{"compound": "MgBr2/MoTeSe heterobilayer", "method": "r2SCAN+rVV10 with HSE06 band edges", "electron barrier from the lower sheet into the upper [eV]": 2.01}
{"compound": "film of Pt3Ru on a-ZrO2", "method": "DFT (r2SCAN)", "remark": "a learned potential made the glass; this method failed a lab check: effective work function on HfO₂", "effective work function [eV]": 4.91}
{"compound": "Fd-3m C(111) on R-3c TeO3(10-11), fit 3", "method": "r2SCAN+rVV10", "shortest distance across [Å]": 1.37}
{"compound": "film of F-43m BeTe(110) on P63/mmc WSe2(0001)", "method": "r2SCAN+rVV10", "work of separation [J/m²]": 0.219, "shortest distance across [Å]": 3.69, "interface dipole [eV]": -0.0818}
{"compound": "Pmmn CuTe(001) on P4/mmm MnPt(001)", "method": "r2SCAN+rVV10", "work of separation [J/m²]": 1.45, "shortest distance across [Å]": 2.61, "contact potential [eV]": 0.235}
{"compound": "P42/mnm MgF2(100) on I41/amd ZrSiO4(110), fit 2", "method": "r2SCAN+rVV10 with HSE06 band edges", "valence offset (film less substrate) [eV]": -2.64, "conduction offset (film less substrate) [eV]": 0.498}
{"compound": "Fm-3m TaN(100) deposited on R-3c AlF3(01-12)", "method": "r2SCAN+rVV10 with HSE06 band edges", "remark": "this method failed a lab check: a barrier's change between two metals on one substrate", "electron barrier [eV]": 3.37, "hole barrier [eV]": 7.37}
{"compound": "R-3m B(11-20) on F-43m LiZnN(110)", "method": "r2SCAN+rVV10 with HSE06 band edges", "valence offset (film less substrate) [eV]": 1.69, "conduction offset (film less substrate) [eV]": 1.84}
{"compound": "P63mc ZnS(0001)A [4H polytype]/Fm-3m Xe(111) interface", "method": "r2SCAN+rVV10 with HSE06 band edges", "valence offset (film less substrate) [eV]": 1.20, "conduction offset (film less substrate) [eV]": -2.33}
{"compound": "Cm ScAl3N4(010) [wurtzite (11-20)]/I-42d CuGaS2(101) interface", "method": "r2SCAN+rVV10 with HSE06 band edges", "valence offset (film less substrate) [eV]": -1.48, "conduction offset (film less substrate) [eV]": 1.38}
{"compound": "Pd2Si on AlGaSb2(110)", "method": "DFT (r2SCAN)", "interface energy [J/m²]": 0.497}
{"compound": "P63/mmc Ti3SiC2(0001) deposited on F-43m AlAs(111)A", "method": "r2SCAN+rVV10 with HSE06 band edges", "remark": "this method failed a lab check: a barrier's change between two metals on one substrate", "electron barrier [eV]": 0.816, "hole barrier [eV]": 1.16}
{"compound": "Fm-3m Ag(111) on Fd-3m La2Hf2O7(110)", "method": "r2SCAN+rVV10", "shortest distance across [Å]": 2.28, "interface dipole [eV]": 1.13}
{"compound": "film of I4/mmm Ba4As2O(001) on P41212 SiO2(001)", "method": "r2SCAN+rVV10", "shortest distance across [Å]": 2.29}
{"compound": "MoSeS on MoS2", "method": "HSE06 with r2SCAN's spin-orbit shift", "calculated lower sheet's gap [eV]": 2.07, "calculated upper sheet's gap [eV]": 1.94}
{"compound": "Ir(111)/SnSe monolayer contact", "method": "r2SCAN+rVV10 with HSE06 band edges", "remark": "this method failed a lab check: a barrier's change between two contacts, against spectra", "electron barrier [eV]": 0.714, "hole barrier [eV]": 0.831}